Formula  Space group  System  Functional  Remark  Result
polar orthorhombic (Pca21) ZrO2 with Zn on 3.12% of the cation sites and Mo on 3.12% of the cation sites  -  stress-free, one quasi-random Zr30ZnMoO64 cell, uniform polarization reversal with the polar and spacer layers swapping roles  r2SCAN+rVV10  -  mean travel of the anions relative to the cations 0.557 Å; effective charge of an anion over its travel -1.98 e
amorphous Ga-Zn oxide (Ga:Zn = 1:2)  -  O atom (neighbours Ga at 1.83 Å (which has 4 O), Ga at 1.89 Å (4 O), Zn at 1.93 Å (4 O)), defect-free, quenched sample 3, 1 eV broadening, energy scale calibrated to ZnO's measured peak  r2SCAN with a full core hole  such values missed their lab check; a learned potential made the glass  onset of the O K-edge absorption (where the cross-section reaches 0.25 Mb) 532.39 eV; centroid of the O K-edge absorption (over 528 to 548 eV) 538.88 eV; peak energy of the O K-edge absorption (1st of 3 peaks) 534.2 eV; peak energy of the O K-edge absorption (2nd of 3 peaks) 537.0 eV; peak energy of the O K-edge absorption (3rd of 3 peaks) 543.3 eV
zircon-type ZrSiO₄  -  Er substitutional on Si (ErSi)  DD-RSH-CAM  this charge state isn't settled  distance from the Er atom to its nearest neighbour, O (charge +3) 2.00 Å; displacement of the Er atom from the lattice site (charge +3) 1.56 Å; distance from the Er atom to its nearest neighbour, O (charge +2) 2.03 Å; displacement of the Er atom from the lattice site (charge +2) 1.40 Å; distance from the Er atom to its nearest neighbour, O (charge -1) 2.00 Å; displacement of the Er atom from the lattice site (charge -1) 0.01 Å
bare tetragonal SrTiO3(001), TiO2-ended  -  ordered monolayer of the thiol C10H5F17S (R-SH → RS* + H*, R = 1H,1H,2H,2H-perfluorodecyl, H* on a surface anion), surface density 1.65 molecules per nm², 1 in each cell  rev-vdW-DF2  this kind of calculation missed its lab check  monolayer thickness (from the uncoated surface's top atom to the molecules', not counting H) 8.9 Å
near-interfacial V_O in an amorphous ZrO₂/Al₂O₃ bilayer, both layers amorphous  -  0.1 Å into the amorphous Al2O3 from interface 1, total charge +2, reaction: H in the O vacancy + H on a nearby anion → the vacancy + H2  DFT (r2SCAN)  one path at one site in one model; may include a change elsewhere in the stack; only H's modes are counted, with one too many at the saddle; not checked against measurements  zero-point correction to the forward barrier (with hydrogen) -0.075 eV; zero-point correction to the forward barrier (with deuterium) -0.053 eV; zero-point correction to the reverse barrier (with hydrogen) 0.013 eV; zero-point correction to the reverse barrier (with deuterium) 0.009 eV; zero-point correction to the reaction energy (with hydrogen) -0.087 eV; zero-point correction to the reaction energy (with deuterium) -0.062 eV
MoOCl₄ on the Si-terminated (112) surface of tetragonal MoSi₂ bearing 6.5 CH₃ species per nm²  -  lateral cell area: 1.24 nm²  r2SCAN+rVV10//rev-vdW-DF2  the same calculation in rev-vdW-DF2 missed its lab check on clean surfaces; the surface itself rearranges; the layer rearranges into a higher form than its reference, and a lower one may exist; an adsorbed state may be short-lived; it may split as it lands; the layer has a lower arrangement that the search missed; may include a further rebuilding of the surface  change in adsorption energy from the clean surface (positive if weaker) 1.47 eV
wurtzite aluminum nitride  -  Na substitutional on Al (NaAl), charge 0, spin 1, about Cs symmetry, nucleus: N with 3 Al at 1.88 to 1.91 Å and 1 Na at 2.21 Å, with the most spin, mean of 2 alike  hybrid DFT (HSE06)  -  principal ¹⁴N hyperfine value (smallest in size) -7.75 MHz; principal ¹⁴N hyperfine value (middle in size) -7.84 MHz; principal ¹⁴N hyperfine value (largest in size) 46.0 MHz; core-polarization part of the isotropic ¹⁴N hyperfine coupling -17.8 MHz
SiH₃N(CH₃)₂* dissociation to N(CH₃)₂* and SiH₃* on Si-precovered, Si-terminated Mo₃Si(110) (8.9 added atoms/nm²)  -  lateral cell area: 1.35 nm²  harmonic transition-state theory on optB88-vdW//rev-vdW-DF2  the same calculation in rev-vdW-DF2 missed its lab check on clean surfaces' barriers; may be too fast, as any rise to the separated fragments isn't counted  log10 of the forward rate constant in s⁻¹ (200 °C) 11.0; log10 of the forward rate constant in s⁻¹ (300 °C) 11.3; log10 of the forward rate constant in s⁻¹ (400 °C) 11.5; log10 of the reaction probability per collision from the gas (300 °C) -0.1
antipolar o-ZrO₂ (Pbca) with 3.12% of cation sites occupied by La and 3.12% by V  -  fully relaxed Zr₃₀LaVO₆₄ supercell, one special quasi-random structure  DFT (r2SCAN)  not checked against measurements  energy relative to the polar Pca21 phase 0.8 meV per formula unit
Si (silicon)  Fd3̄m  Ni on Si's site at the 90° Shockley partial, Burgers vector 1/6⟨112⟩, line along ⟨110⟩, glide plane (111), core structure: glide set, with the single-period reconstruction, one defect per 15.4 Å of line  DFT (r2SCAN)  not checked against measurements  transition level above the bulk valence band (0/-1, at the core) 0.48 eV; transition level above the bulk valence band (+1/0, in the bulk) 0.09 eV; transition level above the bulk valence band (0/-1, in the bulk) 0.42 eV
gaseous SbH2(NiPr2)  -  name: (diisopropylamido)dihydridoantimony  binary-encounter-Bethe (BEB) theory on G0W0 levels//ωB97X-D3(BJ)  not checked against measurements  total electron-impact ionization cross section at 10 eV 0.534 Å²; total electron-impact ionization cross section at 12 eV 1.43 Å²; total electron-impact ionization cross section at 15 eV 4.35 Å²; total electron-impact ionization cross section at 20 eV 10.4 Å²; total electron-impact ionization cross section at 30 eV 18.7 Å²; total electron-impact ionization cross section at 50 eV 25.0 Å²
short-circuited MoN(0001)/Hf₀.₅Zr₀.₅O₂(001)/MoN(0001) capacitor with a polar Pca2_1 film and N-terminated electrodes  -  8 cation layers thick, ordered alloy, NiAs-type MoN strained to match the film, abrupt interfaces, single domain, polarization relative to cubic fluorite  TASK on r2SCAN+rVV10 geometries  the same calculation in r2SCAN+rVV10 missed its lab check; the electrode is strained by up to 8.1%; an electrode reconstructed; includes any change in the interface's bonding  change in the electron barrier on polarization switching (pointing away from the electrode minus toward it) -0.76 eV
polar Pca2₁ phase of Hf₀.₅Zr₀.₅O₂ with 3.12 cat.% Y and F on 1.56% of anion sites  -  fully relaxed Zr₁₆Hf₁₅YO₆₃F supercell, one special quasi-random structure  DFT-LDA  not checked against measurements  mean optical permittivity 5.27
monoclinic ZrO2  P21/c  Ta on Zr's site next to interstitial O, charge 0, spin 1/2, about C1 symmetry, nucleus: Zr with 8 O at 2.08 to 2.36 Å, 2.11 Å from the atom with the most spin  hybrid DFT (HSE06)  this charge is never the stable one  quadrupole coupling eQVzz/h of ⁹¹Zr 26.3 MHz; field-gradient asymmetry η 0.15; net spin on the atom (in its Voronoi cell) -0.018 electrons; net s spin on the atom (in its PAW sphere) -0.003 electrons; net p spin on the atom (in its PAW sphere) -0.001 electrons; net d spin on the atom (in its PAW sphere) -0.014 electrons
[Ru(NO₃)₂(OH)(H₂O)₃] dissolved in water  -  octahedral, doublet, ligand bound by 2 O; ligand, in any protonation state: nitrate  B3LYP-D4/C-PCM with 12 explicit outer waters  -  mean bond length from Ru to the ligand's O 2.082 Å; mean bond length from Ru to hydroxide 1.948 Å; mean bond length from Ru to water 2.083 Å; number of hydrogen bonds donated to the outer waters 5; number of hydrogen bonds accepted from the outer waters 6
bare InSb(110)  -  neutral P atom on Sb's site, lateral cell area of 1.80 nm²  ωB97M-V//r2SCAN+rVV10  r2SCAN+rVV10 missed its lab check  segregation energy from the sixth atomic layer to the top atomic layer (negative if favourable) 0.15 eV; segregation energy from the sixth atomic layer to the second atomic layer (negative if favourable) -0.08 eV; segregation energy from the sixth atomic layer to the third atomic layer (negative if favourable) 0.06 eV; segregation energy from the sixth atomic layer to the fourth atomic layer (negative if favourable) -0.01 eV